Calculated properties

PbSn (P3m1) (in the PbGe lattice) was studied in DFT-PBEsol, where its near-Fermi-level density of states (DOS, window half-width ≈ 0.2 eV) equals 0.407 states/eV per atom.
Fe3CoNi2 (P3m1) was studied in MS2, where its near-Fermi-level density of states (DOS, window half-width ≈ 0.2 eV) equals 0.813 states/eV per atom, its degree of spin polarisation around EF equals -26.02 % and its largest local magnetic moment (spin contribution) equals 2.494 μB.
ordered Mg0.6Zn0.4O (R-3m) was studied in r2SCAN+rVV10, where its reciprocal of the direction-averaged inverse hole effective mass equals 1.219 mₑ.
Zr3TiNb2N6 (Pm) was studied in DFT-PBE, where its minimum distance from N to its nearest neighbors equals 2.150 Å and its distance from N to its farthest first-shell neighbor equals 2.373 Å.